DFT results

crystal, system, theory, remark, energy relative to the separated atoms at R = 0.9 Å [eV], energy relative to the separated atoms at R = 1 Å [eV], energy relative to the separated atoms at R = 1.1 Å [eV], energy relative to the separated atoms at R = 1.2 Å [eV], energy relative to the separated atoms at R = 1.3 Å [eV], energy relative to the separated atoms at R = 1.4 Å [eV]
isolated neutral P–P atom pair, "lowest electronic state found, relative to the separate atoms", scalar-relativistic ωB97M-V, not checked against measurements, 91.28, 61.06, 39.22, 23.26, 12.08, 4.640